Simulation summary

Task: estimate the harmonic transition-state theory on optB88-vdW//rev-vdW-DF2 result for CH<sub>3</sub>CH<sub>2</sub>OH(ad) → CH<sub>3</sub>CHOH(ad) + H(ad) on EtCp/Rh(111) (EtCp precoverage 1.9 × 10¹⁴ cm⁻²) (slab area 1.57 × 10⁻¹⁴ cm² per cell) (remark: the same calculation in rev-vdW-DF2 missed its lab check on clean surfaces' barriers; any barrier to entering the layer is left out).
Answer: log10 of the reactive sticking probability at 300 °C, assuming no blocking by the layer -3.3

Q: What does harmonic transition-state theory on r2SCAN+rVV10//rev-vdW-DF2 give for N<sub>2</sub>H<sub>4</sub>(ad) → NH<sub>2</sub>NH(ad) + H(ad) on EtCp/Ir(211) (EtCp precoverage 1.6 × 10¹⁴ cm⁻²) (slab area 1.82 × 10⁻¹⁴ cm² per cell) (remark: the same calculation in rev-vdW-DF2 missed its lab check on clean surfaces' barriers; any barrier to entering the layer is left out)?
A: The log10 of the reactive sticking probability at 300 °C, assuming no blocking by the layer is 0.0.